rev-vdW-DF2 gives solid Mo(iPr-guan)(C3H7N)Cl3 (C3H7N has SMILES CC(C)[N-2]) (molecular crystal, P-1, Z = 2 per primitive cell, hypothetical packing taken from the W analogue, ordered model of a disordered structure) a mean bond length ⟨d(Mo–Cl)⟩ of 2.396 Å, a mean bond length ⟨d(Mo–N)⟩ of 1.997 Å, a shortest intermolecular chlorine–hydrogen contact distance of 2.68 Å, a shortest intermolecular carbon–hydrogen contact distance of 2.76 Å and a shortest nonbonded H...H distance between molecules of 2.24 Å.